{"compound": "TaW₂Mo(010)", "space_group": "Immm", "system": "8.9 Å thick layer", "method": "r2SCAN+SOC", "vacuum work function [eV]": 4.68}
{"compound": "Hf₅Ru₄In(110)", "space_group": "P4/mmm", "system": "4.5 Å thick layer", "method": "r2SCAN+SOC", "vacuum work function [eV]": 4.20}
{"compound": "Zr₂ZnC(001)", "space_group": "Cmcm", "system": "9.1 Å thick layer", "method": "BEEF-vdW", "vacuum work function [eV]": 4.00}
{"compound": "Hf₂PdCu₂(100)", "space_group": "P4/mbm", "system": "3.4 Å thick layer", "method": "r2SCAN meta-GGA", "vacuum work function [eV]": 4.01}